DFT results

(1 0 0)-oriented HgCdTe2 surface [P-4m2], terminated by half a layer of HgTe, with CdTe beneath / r2SCAN+rVV10 / average surface stress (fxx + fyy)/2 (positive in tension): 0.2 N/m
YRu2Ge2 [I4/mmm], (101) surface, ending in half a plane of Y over Ru / r2SCAN meta-GGA / average surface stress (fxx + fyy)/2 (positive in tension): 0.4 N/m